DFT (PBE) run on rock-salt zirconium(IV) carbide in Fm3̄m, No. 225, neutral Zr vacancy (VZr), 32-atom host supercell, C-rich regime (remark: doubtful: it includes the strain energy of another functional's geometry) finished: defect formation energy = 7.1 eV
DFT (PBE) run on tetragonal Sc₃InN₄ in I4/mmm, No. 139, neutral In vacancy (VIn), 32-atom supercell, elemental reference states finished: defect formation energy = 4.1 eV
PET-OMAD-S (machine-learned potential) run on hexagonal NbSe₂ (niobium(IV) selenide) in P6₃/mmc, No. 194, neutral Nb vacancy (VNb), 24-atom host supercell, Nb-rich regime (remark: doubtful: it includes the strain energy of another functional's geometry) finished: defect formation energy = 4.6 eV
DFT (PBEsol) run on orthorhombic BC₂As in Pmm2, No. 25, neutral antisite C on the B sublattice (CB), biaxially strained by +1% in the (100) plane, supercell of 32 atoms, pure-element chemical potentials finished: defect formation energy = 2.6 eV
DFT (PBE) run on hexagonal Ti₆BSi₂ in P6̄2m, No. 189, neutral Ti vacancy (VTi) (11-fold site), 27-atom supercell, elemental reference states finished: defect formation energy = 3.6 eV
SevenNet-l3i5 (machine-learned potential) run on WC-type niobium(III) nitride, neutral Nb vacancy (VNb), 36-atom host supercell, Nb-rich regime finished: defect formation energy = 3.9 eV
MACE-MPA-0 (machine-learned potential) run on rhombohedral Hf₂CN in R3̄m, No. 166, neutral C vacancy (VC), 28-atom supercell, elemental reference states finished: defect formation energy = 2.1 eV
PET-MAD-S 1.6 (machine-learned potential) run on HfTiO4 in P-421m, neutral Li interstitial, 24-atom cell, from the pure elements finished: defect formation energy = -1.4 eV
PBE+D3(BJ) run on nevskite (bismuth monoselenide), neutral C interstitial defect (Cᵢ), 36-atom host supercell, Bi-rich regime finished: defect formation energy = 4.4 eV
PBE+D3(BJ) run on orthorhombic Mo₃ReS₈ in Pmm2, No. 25, neutral S vacancy (VS) (site 2 of 4), 24-atom supercell, elemental reference states finished: defect formation energy = 1.7 eV
DFT (PBEsol) run on Hf3Zr in Pmm2, neutral Hf-on-Zr antisite, 32-atom cell, Hf-rich finished: defect formation energy = 0.0 eV
r2SCAN meta-GGA run on tetragonal YSi₂TaO₈ in I4̄, No. 82, neutral O vacancy (VO) (site 2 of 2), 24-atom supercell, elemental reference states finished: defect formation energy = 5.9 eV
PBE+D3(BJ) run on monoclinic Ca₂Mg₄AsN₃ in Cm, No. 8, neutral As vacancy (VAs), 50-atom supercell, elemental reference states (remark: doubtful: it includes the strain energy of another functional's geometry) finished: defect formation energy = 2.6 eV
DFT (PBEsol) run on orthorhombic HgCdSeTe in Pmm2, No. 25, neutral Cu interstitial defect (Cuᵢ), 32-atom supercell, elemental reference states (remark: doubtful: it includes the strain energy of another functional's geometry) finished: defect formation energy = 1.0 eV
MACE-MPA-0 (machine-learned potential) run on kieserite-type MgH₂SeO₅, neutral antisite Mg on the Se sublattice (MgSe), 36-atom supercell, elemental reference states finished: defect formation energy = 4.5 eV
DFT (PBEsol) run on LaB12Pb in P4/mmm, neutral B vacancy (site 1 of 3), 28-atom cell, from the pure elements finished: defect formation energy = 3.4 eV
DFT-LDA run on tetragonal Ba₄In₂S₅Te₂ in P4/mbm, No. 127, neutral antisite S on the Te sublattice (STe), 26-atom supercell, elemental reference states (remark: doubtful: it includes the strain energy of another functional's geometry) finished: defect formation energy = -0.3 eV
DFT (PBEsol) run on hexagonal LaPd₂Ga₃ in P6/mmm, No. 191, neutral antisite Pd on the Ga sublattice (PdGa), 36-atom supercell, elemental reference states finished: defect formation energy = 0.0 eV
DFT (PBEsol) run on rhombohedral TaNbCN in R3m, No. 160, neutral antisite Ta on the Nb sublattice (TaNb), 28-atom supercell, elemental reference states finished: defect formation energy = 0.1 eV
DFT (PBEsol) run on W2Ge3 in I4/mmm, neutral W vacancy, 25-atom cell, Ge-rich finished: defect formation energy = 1.4 eV
DFT (PBE) run on tetragonal LiCaMg₂ in P4/mmm, No. 123, neutral B interstitial defect (Bᵢ), 32-atom supercell, elemental reference states finished: defect formation energy = 1.2 eV
PET-MAD-S 1.6 (machine-learned potential) run on VW2N3 in Amm2, neutral W vacancy (site 1 of 2), 30-atom cell, from the pure elements finished: defect formation energy = -2.4 eV
PET-OMat-S (machine-learned potential) run on B20 PtAl in P2₁3, No. 198, neutral H interstitial defect (Hᵢ), 32-atom supercell, elemental reference states finished: defect formation energy = 1.0 eV
DFT-LDA run on rhombohedral ZrNbCN in R3m, No. 160, neutral Zr vacancy (VZr), 28-atom supercell, elemental reference states finished: defect formation energy = 4.8 eV